First-principles data

formula & space group & case & theory & remark & result & expt. \\
\hline
Sb$_{2}$Te$_{3}$ & C2/m, #12 & - & r2SCAN+D4 & - & crystal density 6.15 g/cc; E$_{hull}$ (compound itself excluded from the hull) 35 meV/atom & Sb2Te3 (tetradymite, R-3m): density = 6.44 g/cm³ \\
ZrSe$_{2}$ & P$\bar{3}$m1, #164 & wavelength: 1550 & HSE & - & index of refraction at λ = 1550 nm (HSE06) 3.40; Δn at 1550 nm (HSE06 bands) 0.406 & - \\
Ba2CuO2Cl & R-3m & wavelength: 248, thickness: 2000, diameter: 80, bias: 5, gap: HSE06, bands: semilocal, electron mobility: 11, permittivity: 11 & AMSET (on r2SCAN's bands) & with an input set by hand & mobility μ$_{p}$ of holes in the photodiode material 0.3 cm²/(V s) & - \\
wurtz-stannite Li$_{2}$CdGeO$_{4}$ & - & - & r²SCAN & - & crystal density 4.70 g/cc; E$_{hull}$ (compound itself excluded from the hull) -23 meV/atom; cohesive energy 4.37 eV/atom & - \\